First-principles data

With GFN1-xTB (tight binding), we obtain for Ge7Si [Amm2] (+4.5% shear strain between [001] and [100]) (remark: without LO-TO splitting) an ω_max(Γ) of 321 cm-1.